r²SCAN run on GaPOSe₃ in P1 finished: longitudinal piezoelectric e constant maximised over direction = 0.20 C m⁻², maximum longitudinal piezoelectric strain coefficient = 5.5 pC/N, max. piezo charge constant d (shear mode) = 11.3 pC/N, magnitude of the hydrostatic piezoelectric strain constant = 4.7 pC/N, maximum longitudinal g coefficient = 86.8 mV m/N, maximum piezoelectric coupling k² for the thickness mode = 1.0 %
r²SCAN run on YAsO₃ in R3m finished: longitudinal piezoelectric e constant maximised over direction = 0.56 C m⁻², maximum longitudinal piezoelectric strain coefficient = 8.3 pC/N, max. piezo charge constant d (shear mode) = 15.7 pC/N, magnitude of the hydrostatic piezoelectric strain constant = 1.4 pC/N, maximum longitudinal g coefficient = 116 mV m/N, maximum piezoelectric coupling k² for the thickness mode = 3.2 %
r2SCAN+rVV10 and r2SCAN run on HgBeTe₂ in Pmc2₁ finished: longitudinal piezoelectric e constant maximised over direction = 0.10 C m⁻², maximum longitudinal piezoelectric strain coefficient = 2.0 pC/N, max. piezo charge constant d (shear mode) = 4.5 pC/N, magnitude of the hydrostatic piezoelectric strain constant = 1.1 pC/N, maximum longitudinal g coefficient = 16.9 mV m/N, maximum piezoelectric coupling k² for the thickness mode = 0.1 %
r2SCAN+U and HSE06 run on AlCrMoO₆ in P4₂nm finished: longitudinal piezoelectric e constant maximised over direction = 0.61 C m⁻², maximum longitudinal piezoelectric strain coefficient = 2.1 pC/N, max. piezo charge constant d (shear mode) = 4.7 pC/N, magnitude of the hydrostatic piezoelectric strain constant = 1.2 pC/N, maximum longitudinal g coefficient = 10.4 mV m/N, maximum piezoelectric coupling k² for the thickness mode = 0.5 %
r2SCAN+rVV10 and r2SCAN run on SrAg₂SnSe₃S in P1 finished: longitudinal piezoelectric e constant maximised over direction = 0.38 C m⁻², maximum longitudinal piezoelectric strain coefficient = 15.8 pC/N, max. piezo charge constant d (shear mode) = 25.4 pC/N, magnitude of the hydrostatic piezoelectric strain constant = 4.0 pC/N, maximum longitudinal g coefficient = 97.4 mV m/N, maximum piezoelectric coupling k² for the thickness mode = 1.4 %
r2SCAN and HSE06 run on ZnRuTaO₆ in P4₂nm finished: longitudinal piezoelectric e constant maximised over direction = 0.61 C m⁻², maximum longitudinal piezoelectric strain coefficient = 3.4 pC/N, max. piezo charge constant d (shear mode) = 6.2 pC/N, magnitude of the hydrostatic piezoelectric strain constant = 2.5 pC/N, maximum longitudinal g coefficient = 11.2 mV m/N, maximum piezoelectric coupling k² for the thickness mode = 0.4 %
r2SCAN+rVV10 and r2SCAN run on TeSe₂ in P1 finished: longitudinal piezoelectric e constant maximised over direction = 1.00 C m⁻², maximum longitudinal piezoelectric strain coefficient = 83.8 pC/N, max. piezo charge constant d (shear mode) = 173 pC/N, magnitude of the hydrostatic piezoelectric strain constant = 12.9 pC/N, maximum longitudinal g coefficient = 313 mV m/N, maximum piezoelectric coupling k² for the thickness mode = 16.9 %
r2SCAN+rVV10 and r2SCAN run on ZnBeTe₂ in Pna2₁ finished: longitudinal piezoelectric e constant maximised over direction = 0.19 C m⁻², maximum longitudinal piezoelectric strain coefficient = 1.8 pC/N, max. piezo charge constant d (shear mode) = 2.0 pC/N, magnitude of the hydrostatic piezoelectric strain constant = 0.6 pC/N, maximum longitudinal g coefficient = 21.0 mV m/N, maximum piezoelectric coupling k² for the thickness mode = 0.3 %
r2SCAN+rVV10 and r2SCAN run on Rb₂TeSe₂ in Cmc2₁ finished: longitudinal piezoelectric e constant maximised over direction = 0.71 C m⁻², maximum longitudinal piezoelectric strain coefficient = 20.4 pC/N, max. piezo charge constant d (shear mode) = 33.0 pC/N, magnitude of the hydrostatic piezoelectric strain constant = 21.8 pC/N, maximum longitudinal g coefficient = 170 mV m/N, maximum piezoelectric coupling k² for the thickness mode = 11.6 %
r²SCAN run on SrCa₂WO₆ in R3 finished: longitudinal piezoelectric e constant maximised over direction = 0.86 C m⁻², maximum longitudinal piezoelectric strain coefficient = 6.9 pC/N, max. piezo charge constant d (shear mode) = 12.5 pC/N, magnitude of the hydrostatic piezoelectric strain constant = 5.3 pC/N, maximum longitudinal g coefficient = 50.5 mV m/N, maximum piezoelectric coupling k² for the thickness mode = 3.2 %
r²SCAN run on RbCd(CO₃)F in P6̄c2 finished: longitudinal piezoelectric e constant maximised over direction = 0.02 C m⁻², maximum longitudinal piezoelectric strain coefficient = 0.5 pC/N, max. piezo charge constant d (shear mode) = 1.0 pC/N, magnitude of the hydrostatic piezoelectric strain constant = 0.0 pC/N, maximum longitudinal g coefficient = 7.9 mV m/N, maximum piezoelectric coupling k² for the thickness mode = 0.0 %
r²SCAN run on CaAl₂As₂O₇ in R32 finished: longitudinal piezoelectric e constant maximised over direction = 0.23 C m⁻², maximum longitudinal piezoelectric strain coefficient = 2.8 pC/N, max. piezo charge constant d (shear mode) = 5.7 pC/N, magnitude of the hydrostatic piezoelectric strain constant = 0.0 pC/N, maximum longitudinal g coefficient = 40.0 mV m/N, maximum piezoelectric coupling k² for the thickness mode = 0.5 %
r²SCAN run on BaSrCaSeO6 in F-43m finished: longitudinal piezoelectric e constant maximised over direction = 0.99 C m⁻², maximum longitudinal piezoelectric strain coefficient = 8.2 pC/N, max. piezo charge constant d (shear mode) = 14.3 pC/N, magnitude of the hydrostatic piezoelectric strain constant = 0.0 pC/N, maximum longitudinal g coefficient = 46.5 mV m/N, maximum piezoelectric coupling k² for the thickness mode = 2.8 %
r²SCAN run on MgZnSnF₆ in P312 finished: longitudinal piezoelectric e constant maximised over direction = 0.38 C m⁻², maximum longitudinal piezoelectric strain coefficient = 10.0 pC/N, max. piezo charge constant d (shear mode) = 21.9 pC/N, magnitude of the hydrostatic piezoelectric strain constant = 0.0 pC/N, maximum longitudinal g coefficient = 50.7 mV m/N, maximum piezoelectric coupling k² for the thickness mode = 0.6 %
r²SCAN run on PbB₂O₃F₂ in P31m finished: longitudinal piezoelectric e constant maximised over direction = 1.63 C m⁻², maximum longitudinal piezoelectric strain coefficient = 15.5 pC/N, max. piezo charge constant d (shear mode) = 18.6 pC/N, magnitude of the hydrostatic piezoelectric strain constant = 22.9 pC/N, maximum longitudinal g coefficient = 118 mV m/N, maximum piezoelectric coupling k² for the thickness mode = 21.2 %
r²SCAN run on BaCu2GeS4 in P3121 finished: longitudinal piezoelectric e constant maximised over direction = 0.07 C m⁻², maximum longitudinal piezoelectric strain coefficient = 1.0 pC/N, max. piezo charge constant d (shear mode) = 2.2 pC/N, magnitude of the hydrostatic piezoelectric strain constant = 0.0 pC/N, maximum longitudinal g coefficient = 11.4 mV m/N, maximum piezoelectric coupling k² for the thickness mode = 0.1 %
r2SCAN+rVV10 and r2SCAN run on Ge₄Se₉ in Pca2₁ finished: longitudinal piezoelectric e constant maximised over direction = 0.05 C m⁻², maximum longitudinal piezoelectric strain coefficient = 4.2 pC/N, max. piezo charge constant d (shear mode) = 9.6 pC/N, magnitude of the hydrostatic piezoelectric strain constant = 2.5 pC/N, maximum longitudinal g coefficient = 64.1 mV m/N, maximum piezoelectric coupling k² for the thickness mode = 0.2 %
r²SCAN run on BaGa₂SiS₆ in P1 finished: longitudinal piezoelectric e constant maximised over direction = 0.60 C m⁻², maximum longitudinal piezoelectric strain coefficient = 13.6 pC/N, max. piezo charge constant d (shear mode) = 23.8 pC/N, magnitude of the hydrostatic piezoelectric strain constant = 6.4 pC/N, maximum longitudinal g coefficient = 125 mV m/N, maximum piezoelectric coupling k² for the thickness mode = 4.0 %
r²SCAN run on AgScCr₂O₈ in I4̄m2 finished: longitudinal piezoelectric e constant maximised over direction = 0.10 C m⁻², maximum longitudinal piezoelectric strain coefficient = 4.3 pC/N, max. piezo charge constant d (shear mode) = 14.7 pC/N, magnitude of the hydrostatic piezoelectric strain constant = 0.0 pC/N, maximum longitudinal g coefficient = 25.7 mV m/N, maximum piezoelectric coupling k² for the thickness mode = 0.0 %
r²SCAN run on ordered Ba₀.₇₅Sr₀.₂₅Si₂O₂N₂ in P1 finished: longitudinal piezoelectric e constant maximised over direction = 0.52 C m⁻², maximum effective transverse piezoelectric coefficient e31,f = 0.64 C m⁻²
r2SCAN+rVV10 and HSE06 run on Mg4MnSe5 in Cm finished: longitudinal piezoelectric e constant maximised over direction = 0.26 C m⁻², maximum longitudinal piezoelectric strain coefficient = 5.3 pC/N, max. piezo charge constant d (shear mode) = 9.3 pC/N, magnitude of the hydrostatic piezoelectric strain constant = 0.0 pC/N, maximum longitudinal g coefficient = 84.9 mV m/N, maximum piezoelectric coupling k² for the thickness mode = 1.3 %
r²SCAN run on Ca₂ScGaS₅ in Cmc2₁ finished: longitudinal piezoelectric e constant maximised over direction = 0.54 C m⁻², maximum longitudinal piezoelectric strain coefficient = 7.9 pC/N, max. piezo charge constant d (shear mode) = 8.0 pC/N, magnitude of the hydrostatic piezoelectric strain constant = 7.2 pC/N, maximum longitudinal g coefficient = 54.0 mV m/N, maximum piezoelectric coupling k² for the thickness mode = 2.5 %
r2SCAN+rVV10 and r2SCAN run on MgCdTe2 in Amm2 finished: longitudinal piezoelectric e constant maximised over direction = 0.05 C m⁻², maximum longitudinal piezoelectric strain coefficient = 2.2 pC/N, max. piezo charge constant d (shear mode) = 4.4 pC/N, magnitude of the hydrostatic piezoelectric strain constant = 0.2 pC/N, maximum longitudinal g coefficient = 29.2 mV m/N, maximum piezoelectric coupling k² for the thickness mode = 0.1 %
r²SCAN run on SrPdWO₆ in P312 finished: longitudinal piezoelectric e constant maximised over direction = 0.23 C m⁻², maximum longitudinal piezoelectric strain coefficient = 3.1 pC/N, max. piezo charge constant d (shear mode) = 7.8 pC/N, magnitude of the hydrostatic piezoelectric strain constant = 0.0 pC/N, maximum longitudinal g coefficient = 20.6 mV m/N, maximum piezoelectric coupling k² for the thickness mode = 0.2 %
r2SCAN+rVV10 and r2SCAN run on AlSiAsS in P3m1 finished: longitudinal piezoelectric e constant maximised over direction = 0.10 C m⁻², maximum longitudinal piezoelectric strain coefficient = 4.0 pC/N, max. piezo charge constant d (shear mode) = 6.2 pC/N, magnitude of the hydrostatic piezoelectric strain constant = 3.3 pC/N, maximum longitudinal g coefficient = 81.6 mV m/N, maximum piezoelectric coupling k² for the thickness mode = 0.8 %
r²SCAN run on CuScS₂ in P3m1 finished: longitudinal piezoelectric e constant maximised over direction = 0.51 C m⁻², maximum longitudinal piezoelectric strain coefficient = 4.9 pC/N, max. piezo charge constant d (shear mode) = 9.1 pC/N, magnitude of the hydrostatic piezoelectric strain constant = 1.5 pC/N, maximum longitudinal g coefficient = 28.1 mV m/N, maximum piezoelectric coupling k² for the thickness mode = 1.0 %
r2SCAN+rVV10 and r2SCAN run on ordered ZrSe₁.₅S₀.₅ in Pmn2₁ finished: longitudinal piezoelectric e constant maximised over direction = 0.06 C m⁻², maximum longitudinal piezoelectric strain coefficient = 3.9 pC/N, max. piezo charge constant d (shear mode) = 10.8 pC/N, magnitude of the hydrostatic piezoelectric strain constant = 1.7 pC/N, maximum longitudinal g coefficient = 33.4 mV m/N, maximum piezoelectric coupling k² for the thickness mode = 0.2 %
r²SCAN run on ordered Ba₀.₇₅Sr₀.₂₅MoO₄ in P1 finished: longitudinal piezoelectric e constant maximised over direction = 0.08 C m⁻², maximum longitudinal piezoelectric strain coefficient = 1.7 pC/N, max. piezo charge constant d (shear mode) = 2.9 pC/N, magnitude of the hydrostatic piezoelectric strain constant = 0.1 pC/N, maximum longitudinal g coefficient = 20.2 mV m/N, maximum piezoelectric coupling k² for the thickness mode = 0.1 %
r²SCAN run on βII-Li₃VO₄ finished: longitudinal piezoelectric e constant maximised over direction = 0.72 C m⁻², maximum longitudinal piezoelectric strain coefficient = 10.8 pC/N, max. piezo charge constant d (shear mode) = 12.8 pC/N, magnitude of the hydrostatic piezoelectric strain constant = 1.9 pC/N, maximum longitudinal g coefficient = 145 mV m/N, maximum piezoelectric coupling k² for the thickness mode = 7.2 %
r2SCAN+rVV10 and r2SCAN run on Zn₃In₂Se₆ in R3 finished: longitudinal piezoelectric e constant maximised over direction = 0.20 C m⁻², maximum longitudinal piezoelectric strain coefficient = 4.7 pC/N, max. piezo charge constant d (shear mode) = 8.7 pC/N, magnitude of the hydrostatic piezoelectric strain constant = 0.4 pC/N, maximum longitudinal g coefficient = 51.9 mV m/N, maximum piezoelectric coupling k² for the thickness mode = 0.6 %
r²SCAN run on TaRuAs in F4̄3m finished: longitudinal piezoelectric e constant maximised over direction = 0.47 C m⁻², maximum longitudinal piezoelectric strain coefficient = 2.7 pC/N, max. piezo charge constant d (shear mode) = 4.7 pC/N, magnitude of the hydrostatic piezoelectric strain constant = 0.0 pC/N, maximum longitudinal g coefficient = 10.5 mV m/N, maximum piezoelectric coupling k² for the thickness mode = 0.3 %
r²SCAN run on PdSnS in P2₁3 finished: longitudinal piezoelectric e constant maximised over direction = 0.07 C m⁻², maximum longitudinal piezoelectric strain coefficient = 0.8 pC/N, max. piezo charge constant d (shear mode) = 1.4 pC/N, magnitude of the hydrostatic piezoelectric strain constant = 0.0 pC/N, maximum longitudinal g coefficient = 2.3 mV m/N, maximum piezoelectric coupling k² for the thickness mode = 0.0 %